DFT results

r2SCAN gives Co at the Σ9 (221)[1-10] symmetric tilt grain boundary in fcc Cu (substituting on the most open Cu site, one solute atom per 0.77 nm²) (remark: this method missed its lab check) a segregation energy relative to a substitutional site in bulk Cu (negative = favorable segregation) of 0.06 eV.